First-principles data

tetragonal VRuCu2 (space group P4/mmm) by PBEsol => density of states within about 0.2 eV of the Fermi level 0.771 states/eV per atom, mean Fermi velocity 2.925 10⁵ m/s, shear modulus (Hill average) 75.93 GPa, Young's modulus (Hill average) 204.5 GPa, elastic constant C11 289.0 GPa, elastic constant C12 235.8 GPa
hexagonal ZrVB4 (space group P6/mmm), fixed TaVB4 cell by r2SCAN+SOC => density of states within about 0.2 eV of the Fermi level 0.276 states/eV per atom
orthorhombic AgSn (space group Cmcm) by HSE06 (remark: doubtful: it relaxed to a cell whose proportions differ from the given one's by over 8%) => density of states within about 0.2 eV of the Fermi level 0.325 states/eV per atom, mean Fermi velocity 10.76 10⁵ m/s
tetragonal HfZrMoZn (space group P4mm) by HSE06 => density of states within about 0.2 eV of the Fermi level 0.724 states/eV per atom, mean Fermi velocity 4.451 10⁵ m/s
cubic Ra2YMoO6 (space group Fm-3m), +1.5% (001) biaxial strain, out-of-plane dimension fixed by r2SCAN+rVV10 => density of states within about 0.2 eV of the Fermi level 0.403 states/eV per atom, energy relative to the unstrained cell 7.558 meV/atom, mean in-plane stress, positive in tension 5.092 GPa
orthorhombic PdAuCuIn (space group Pmmm) by HSE06 => density of states within about 0.2 eV of the Fermi level 0.308 states/eV per atom, mean Fermi velocity 8.969 10⁵ m/s
tetragonal ordered InTe0.5Se0.5 (space group P4mm) by PBEsol => density of states within about 0.2 eV of the Fermi level 0.412 states/eV per atom, mean Fermi velocity 8.893 10⁵ m/s, shear modulus (Hill average) 15.09 GPa, Young's modulus (Hill average) 40.51 GPa, elastic constant C11 84.20 GPa, elastic constant C12 46.13 GPa
Mg3Ca (space group P63/mmc) by vdW-DF-cx => density of states within about 0.2 eV of the Fermi level 0.623 states/eV per atom
hexagonal TaRu7 (space group P-6m2) by r2SCAN => density of states within about 0.2 eV of the Fermi level 0.839 states/eV per atom
orthorhombic Hf3VC4 (space group Pmmm) by r2SCAN => density of states within about 0.2 eV of the Fermi level 0.295 states/eV per atom
SrNiCuSi (space group P-6m2) by HSE06 => density of states within about 0.2 eV of the Fermi level 0.358 states/eV per atom
ZrTi3Ag4 (space group P4mm) by TM => density of states within about 0.2 eV of the Fermi level 0.615 states/eV per atom
tetragonal HfZnBi (space group I4/mmm) by r2SCAN => density of states within about 0.2 eV of the Fermi level 0.430 states/eV per atom
rhombohedral CaFeF6 (space group R-3) by SOGGA11 (remark: doubtful: the average over energy may be far from the value at the Fermi level itself, and can even change the other way) => density of states within about 0.2 eV of the Fermi level 1.000 states/eV per atom
orthorhombic NiCu5Sn2 (space group Amm2), fixed AgCu5Sn2 cell by optB86b-vdW (remark: doubtful) => density of states within about 0.2 eV of the Fermi level 0.407 states/eV per atom
rhombohedral Ta2V3Re (space group R-3m) by HSE06 => density of states within about 0.2 eV of the Fermi level 0.320 states/eV per atom, shear modulus (Hill average) 113.2 GPa, Young's modulus (Hill average) 295.5 GPa, elastic constant C11 386.9 GPa, elastic constant C12 176.1 GPa, elastic constant C13 185.3 GPa
In8SnPb (space group C2/m) by r2SCAN => density of states within about 0.2 eV of the Fermi level 0.420 states/eV per atom
Sc3C (space group R-3c), on the lattice of Sc3O by r2SCAN+rVV10 => density of states within about 0.2 eV of the Fermi level 1.252 states/eV per atom
tetragonal NbRhAl2 (space group P4/mmm) by PBEsol => density of states within about 0.2 eV of the Fermi level 0.388 states/eV per atom, mean Fermi velocity 4.815 10⁵ m/s, shear modulus (Hill average) 88.21 GPa, Young's modulus (Hill average) 226.9 GPa, elastic constant C11 302.0 GPa, elastic constant C12 107.0 GPa
tetragonal LaZn3Si (space group I4mm), fixed LaZn3Al cell by WC => density of states within about 0.2 eV of the Fermi level 0.334 states/eV per atom
Cu3Au-type Mn3Pt by WC => density of states within about 0.2 eV of the Fermi level 1.366 states/eV per atom, mean Fermi velocity 2.398 10⁵ m/s, spin polarisation near the Fermi level -35.87 %, largest spin moment on one atom 3.581 μB; vs experimental value: ordered moment = 3 μB (cubic, for Mn, 77 K)
tetragonal BaAlGaSn2 (space group I-4m2) by PBEsol => density of states within about 0.2 eV of the Fermi level 0.433 states/eV per atom, elastic constant C11 41.52 GPa, elastic constant C12 44.27 GPa, elastic constant C13 43.14 GPa, elastic constant C33 46.67 GPa, elastic constant C44 1.34 GPa
CaZrCo2 (space group P4/mmm) by HSE12 (remark: doubtful) => density of states within about 0.2 eV of the Fermi level 0.485 states/eV per atom
V4GaSiC2 (space group P-6m2) by HSE06 => density of states within about 0.2 eV of the Fermi level 0.323 states/eV per atom, shear modulus (Hill average) 128.8 GPa, Young's modulus (Hill average) 321.8 GPa, elastic constant C11 342.6 GPa, elastic constant C12 110.0 GPa, elastic constant C13 172.0 GPa